DFT results

* orthorhombic Sc3NiC4 (Immm), (112) surface plane, spin-unpolarized: r²SCAN surface energy 1.57 J/m²
* monoclinic AlSiNSeF2 (P2_1/c): r²SCAN+rVV10 density 3.77 g/cm³, energy above competing phases 200 meV/atom, cohesive energy 5.10 eV/atom
* monoclinic AlGeBi (Pm): r²SCAN+rVV10 volume 25.1 Å³ per atom
* hexagonal Al2Mo3N6 (P6_3/mcm): r²SCAN volume 9.7 Å³ per atom
* GaSnTaO6 (P312): r²SCAN+rVV10 net magnetic moment 0.00 μB per atom
* Mn2Ni2SiSb (I-42d): r²SCAN bulk modulus 119 GPa
* orthorhombic Cs2Ba3Bi4 (Pnma): r²SCAN+rVV10 formation energy -0.92 eV per atom
* orthorhombic GaSe (Pnnm): vdW-DF-cx density 5.51 g/cm³, energy above competing phases 80 meV/atom [expt.: GaSe (hexagonal): density = 5.03 g/cm³ (300 K)]
* Al2Se3 (Cc): r²SCAN shear modulus 23 GPa, Young's modulus 56 GPa
* monoclinic Mg6As (Pm): r²SCAN formation energy -0.23 eV per atom
* monoclinic Sr5V6O18 (C2/m), double counting: following, bands: pbesol, kelvin: 600: PBEsol+DMFT at 600 K magnetic ions' share of the states at the poorer edge of the gap by DMFT, taken as 0 if there is no gap or a wide band sets it 0.00 %
* BaSrRuNbO6 (F-43m), (110) surface: r²SCAN surface energy 1.39 J/m²
* orthorhombic CrAgAl2 (Pmm2): r²SCAN density 5.75 g/cm³, energy above competing phases 57 meV/atom, cohesive energy 3.49 eV/atom, states at Fermi level 0.31 per eV per atom
* monoclinic PrEuTiO4 (Pc): r²SCAN+U density 6.89 g/cm³, energy above competing phases 53 meV/atom, states at Fermi level 0.15 per eV per atom
* monoclinic LaSnTaO6 (P2_1/m): r²SCAN+rVV10 formation energy -3.01 eV per atom
* SiB2CS2 (R3m), scheme: MBD, parts: layers: HSE06+MBD (on r²SCAN+rVV10's structures) exfoliation energy in HSE06+MBD 13.5 meV/Å²